Simulation summary

HSE06 hybrid DFT predicts that Y(Sc) in orthorhombic ScSbTe3 (space group Pnma, no. 62) (doped with 12.5% yttrium) (remark: doubtful: differences from other cells or methods may come from unequal k-meshes, smearings or other settings) has a calculated maximum gap around the Fermi energy of 1.141 eV and a calculated ε(lowest unoccupied) − ε(highest occupied) of 1.141 eV.
r2SCAN meta-GGA gives neutral v(Pd) in monoclinic SrPd2Zn intermetallic (space group C2/m, no. 12) (36-atom simulation cell, with respect to the elemental phases) an E_f of 1.92 eV.
DFT-LDA gives an ultrathin sheet of monoclinic MoVS3Se (space group Pm, no. 6) (2L) (remark: doubtful) a work function φ of 5.89 eV.
r²SCAN-L gives neutral Y(Mg) (site 1 of 2) in hexagonal CaMg6Y intermetallic (space group P-6m2, no. 187) (48-atom simulation cell, with respect to the elemental phases) (remark: doubtful: it includes the strain energy of another functional's geometry) an E_f of 0.31 eV.